DFT results

Within DFT-r2SCAN, trigonal Ta₃VW₂C₃ in No. 156 is found to have a DOS within ~0.2 eV of EF of 0.381 states/eV per atom. Within revTPSS, hexagonal W₂GaC in No. 194 (pressurized to 1.5 GPa) is found to have a DOS within ~0.2 eV of EF of 0.543 states/eV per atom.